| Crystal | Space group | Case | Functional | Remark | Result |
|---|---|---|---|---|---|
| gas-phase dissociative ionization e⁻ + ZnMeCl → ZnCl⁺ + CH3 + 2 e⁻ | - | - | CCSD(T)//ωB97X-D3(BJ) | not checked against measurements | thermochemical threshold energy at 0 K 12.17 eV |
| interstitial O in amorphous In-Ga-Zn-O with an In:Ga:Zn atomic ratio of 2:1:2 | - | at a site where it rests at charge 0 as a peroxide ion, with O bonded to Ga at 2.05 Å, In at 2.24 Å, and O bonded to Ga at 1.91 Å, In at 2.21 Å | DD-PBE0 | a learned potential made the glass; not checked against measurements, and a related check on crystals missed; a single hole may be bound too weakly; one site in one model | transition level below conduction band (0/-1) 0.84 eV; transition level below conduction band (-1/-2) 1.31 eV; transition level above valence band (0/-1) 2.38 eV; transition level above valence band (-1/-2) 1.92 eV |
| fluorinated wurtzite ZnO(10-10) with 11.9 F/nm² | - | ligand transfer F* + AlCl(CH3)2 → Cl* + AlF(CH3)2, which hands Cl to a top Zn atom (originally bonded to 4 F and 1 O; already with 1 Cl in place of as many F), 1.34 nm² cell | RPBE//r²SCAN+rVV10 | not checked against measurements; the surface is metastable, as it has a lower form | adsorption energy before reaction (negative if bound) -0.49 eV; reaction energy (from the separated reactants to the separated products) -0.51 eV; reaction energy (from the separated reactants to the adsorbed products, before desorption) -0.81 eV; desorption energy of the gaseous product 0.30 eV |
| Si(111), with one H on each top Si atom | - | band of the Si-H stretch of SiH bonded to three Si (4 modes per cell) at the reacting site before the step Si-H* + MoO2Cl2 → Si-MoO2Cl* + HCl, 1.2 nm² cell | r²SCAN+rVV10 | - | harmonic wavenumber (intensity-weighted mean) 2150 cm-1; anharmonic wavenumber (Morse estimate) 2068 cm-1; harmonic wavenumber with D in place of H 1546 cm-1 |
| amorphous oxide with a metal composition of In:Ga:Zn = 2:1:1 | - | O atom (bonded to 1 Ga and 2 Zn; 3.32 Å from the defect) at interstitial H (charge -1; as a hydroxyl; nearest metals Zn at 2.5 Å, Zn at 2.6 Å, In at 2.6 Å, In at 2.8 Å and Ga at 2.8 Å) | r²SCAN | not checked against measurements; a learned potential made the glass; metals trap two of the electrons, and in HSE06 such forms are almost never as stable as charge +1; includes a lasting rearrangement of the glass; without the cell's charged background, about 0.2 eV higher per unit of positive charge; with the core hole its sign may differ | initial-state O 1s binding-energy shift (relative to its element's mean in the defect-free film) -0.49 eV; initial-state O 1s binding-energy shift (relative to the same atom without the defect) -0.16 eV |
| wurtzite AlN with Sc on 41.7% of the cation sites | - | (0001) film at -3% biaxial strain, one quasi-random Al28Sc20N48 cell | PBEsol | not checked against measurements | lattice constant a 3.219 Å; lattice constant c 5.163 Å |
| amorphous InGaZnO4 network | - | one He atom, at one cell's bottleneck, in a ring of 3 Ga, 2 In, 1 Zn and 6 O atoms, centred 1.22 Å from the nearest atom of the undisturbed glass, closest contact He to O 2.02 Å | PBE0-D3(BJ) on r²SCAN+rVV10 geometries | not checked against measurements; a learned potential made the glass; bonds of the glass change | barrier to permeation (highest point of the easiest path through the glass, relative to the free gas) 1.39 eV; barrier to diffusion (highest point of the easiest path through the glass, relative to the lowest site) 1.32 eV |
| a-SiO2 with an OH site density of 4.1 sites/nm² | - | dichlorobis(cyclopentadienyl)hafnium adsorbed on a full inhibitor layer of bis(dimethylamino)dimethylsilane (bound by SiMe2(NMe2)2 + H* → SiC4H12N* + C2H7N; 2.1 per nm²), less one molecule per cell,, 1.45 nm² cell | ωB97M-V//r²SCAN+rVV10 | not checked against measurements; one patch of a glass that a learned potential made; the reference layer relaxed to a lower form; the slab has a lower form | molecular adsorption energy (negative if bound) -0.98 eV |
| hexagonal La2O3 | - | Sn substitutional on La, in its lowest form at each charge | DD-r²SCAN | not checked against measurements | lowest principal value of the elastic dipole (positive if it expands the crystal) (charge +1, Fermi level at the valence band top) -7.8 eV; middle principal value of the elastic dipole (positive if it expands the crystal) (charge +1, Fermi level at the valence band top) -7.8 eV; highest principal value of the elastic dipole (positive if it expands the crystal) (charge +1, Fermi level at the valence band top) 1.2 eV |
| reaction CHCCHCHC* → CCHCHC* + CH* on Mo/Si-terminated tetragonal MoSi2(110) | - | - | rev-vdW-DF2 | - | C-C distance in the transition state (breaking bond) 2.37 Å; magnitude of the transition state's imaginary frequency (rigid slab) 247 cm-1; net Bader charge on the adsorbate in the transition state -3.79 e; zero-point correction to the forward barrier -0.07 eV |
| beta-Ga2O3 | C2/m | Ga vacancy, charge +2, spin 3/2, on the Ga site with 4 O at a mean 1.84 Å, about C1 symmetry, nucleus: Ga with 6 O at 1.90 to 2.11 Å, 1.98 Å from the atom with the most spin | DD-PBE0 on HSE06 geometries | a lower, rearranged state exists; the state is in doubt; the ground state is unsure; the isotropic part lacks core polarization | isotropic ⁶⁹Ga hyperfine coupling a -26.9 MHz; axial ⁶⁹Ga hyperfine coupling b (A∥ = a + 2b) -0.35 MHz |
| isolated slab with 7 metal-atom layers built from bulk antipolar Pbca Hf0.5Zr0.5O2 in the (100) orientation | - | indexed on a 10.0 × 5.2 × 5.1 Å cell, Hf and Zr in alternate planes, bare | r²SCAN on r²SCAN+rVV10 geometries | not checked against measurements | surface energy (mean of both faces) 2.04 J/m2; energy relative to the bulk monoclinic (P21/c) phase 523.5 meV per cation; energy of the crystal that it was cut from relative to the bulk monoclinic (P21/c) phase 40.9 meV per cation; magnitude of the difference between its faces' vacuum levels 0.15 eV |